Simulation summary

CO2* → CO* + O* over Rh(211) with a CO precoverage of 9.4 per nm² (in-plane cell area 1.07 nm²) was studied in rev-vdW-DF2, where its C-O bond length in the transition state (breaking bond) equals 1.86 angstrom, its absolute value of the transition-state imaginary frequency, frozen slab equals 351 cm-1, its q_ads(TS), net Bader charge equals -0.69 e and its change in forward activation energy on including zero-point energy equals -0.06 eV.
the reaction CO2* → CO* + O* on Ir(100) was studied in rev-vdW-DF2, where its C-O bond length in the transition state (breaking bond) equals 1.71 angstrom, its absolute value of the transition-state imaginary frequency, frozen slab equals 366 cm-1, its q_ads(TS), net Bader charge equals -0.79 e and its change in forward activation energy on including zero-point energy equals -0.05 eV.